{"compound": "Si₂CGe", "space_group": "Pmn2₁, No. 31", "system": "(1 0 0) face, 4.9 Å thick layer", "method": "GGA-PBEsol", "theoretical band gap [eV]": 0.00}